Crystal	Case	Theory	Remark	Energetically favored charge state with EF at the VBM of silicon [e]	Equilibrium defect charge for the Fermi level at EC of Si [e]
interstitial Si near the interface of SiO2 on Si(001) (model 3)	0.2 Å into the amorphous SiO2 from interface 1, bonded to 2 O + 2 Si at charge +2, bonded to 1 O + 2 Si at charge 0	HSE06 hybrid DFT	one site in one model; shallow levels aren't counted; the defect moves or rebonds away from this site; its depth differs with its charge	1	0.00